Computed values

With GGA-PBEsol, we obtain for neutral antisite tungsten on the chromium sublattice (W$_\text{Cr}$) in W$_{5}$CrN$_{6}$ in No. 156 (simulation box of 48 atoms) a density of states within about 0.4 eV of the Fermi level of 0.645 states/eV per atom, a spin polarisation near the Fermi level of 0.95 %, a net spin moment of the cell of 4.628 μB and a largest spin moment on one atom of 1.227 μB.
Calculations on neutral antisite palladium on the strontium sublattice (Pd$_\text{Sr}$) (20-fold site) in SrPd$_{2}$Zn in No. 12 (simulation box of 36 atoms) with GGA-PBEsol yield a density of states within about 0.4 eV of the Fermi level of 0.315 states/eV per atom.
Calculations on a silver-for-aluminum substitution (Ag$_\text{Al}$) in 211 MAX phase Nb$_{2}$AlC (doped with 25% silver) with GGA-PBEsol yield a density of states within about 0.4 eV of the Fermi level of 0.410 states/eV per atom.
With GAM, we obtain for SrCa$_{5}$Zn$_{6}$ in No. 12 a density of states within about 0.4 eV of the Fermi level of 0.687 states/eV per atom.
With HSE, we obtain for a nickel-for-tantalum substitution (Ni$_\text{Ta}$) in ditantalum silicide in No. 140 (1 out of 16) a density of states within about 0.4 eV of the Fermi level of 0.415 states/eV per atom.
With HSE, we obtain for Pd$_{5}$Zn$_{2}$Si in No. 55 a density of states within about 0.4 eV of the Fermi level of 0.210 states/eV per atom.
Calculations on neutral antisite iridium on the indium sublattice (Ir$_\text{In}$) in IrZnIn$_{2}$ in No. 194 (simulation box of 32 atoms) with DFT-LDA yield a density of states within about 0.4 eV of the Fermi level of 0.339 states/eV per atom.
Calculations on a lead-for-aluminum substitution (Pb$_\text{Al}$) (site 4 of 4) in ScHf$_{2}$Al$_{9}$ in No. 123 (1 out of 36) with HSE yield a density of states within about 0.4 eV of the Fermi level of 0.333 states/eV per atom.
Calculations on a neutral aluminum-site vacancy (V$_\text{Al}$) in ordered BaGa$_{0.5}$Al$_{0.5}$ in No. 160 (simulation box of 28 atoms) with r²SCAN yield a density of states within about 0.4 eV of the Fermi level of 0.821 states/eV per atom.
Calculations on neutral hydrogen in an interstitial position (H$_\text{i}$) in Ni$_{4}$CuIn in No. 216 (simulation box of 24 atoms) with vdW-DF3-opt1 (remark: not the ground state; doubtful) yield a density of states within about 0.4 eV of the Fermi level of 0.932 states/eV per atom.
With HSE, we obtain for a neutral silicon-site vacancy (V$_\text{Si}$) (site 3 of 3) in TiRu$_{6}$Si$_{5}$ in No. 12 (simulation box of 36 atoms) a density of states within about 0.4 eV of the Fermi level of 0.152 states/eV per atom.
Calculations on ordered Ta$_{0.75}$Nb$_{0.25}$Co$_{2}$ in No. 115 with N12 yield a density of states within about 0.4 eV of the Fermi level of 1.570 states/eV per atom, a spin polarisation near the Fermi level of -5.28 % and a largest spin moment on one atom of 0.177 μB.
With r²SCAN, we obtain for Y$_{3}$Cu$_{2}$AgAl$_{3}$ in No. 174 a density of states within about 0.4 eV of the Fermi level of 0.516 states/eV per atom and an energy of mixing from YAgAl and YCuAl in the P-62m structure of -7.562 meV/atom.
Calculations on a neutral zirconium interstitial (Zr$_\text{i}$) in Zr$_{6}$CoAs$_{2}$ in No. 157 (simulation box of 27 atoms) with HSE yield a density of states within about 0.4 eV of the Fermi level of 0.599 states/eV per atom.
With GGA-PBEsol, we obtain for a sulfur-for-arsenic substitution (S$_\text{As}$) in CdSnGePAs in No. 1 (1 out of 7) a density of states within about 0.4 eV of the Fermi level of 0.153 states/eV per atom.
Calculations on WTi$_{2}$SiC$_{4}$ in No. 6 with r2SCAN+SOC yield a density of states within about 0.4 eV of the Fermi level of 0.320 states/eV per atom.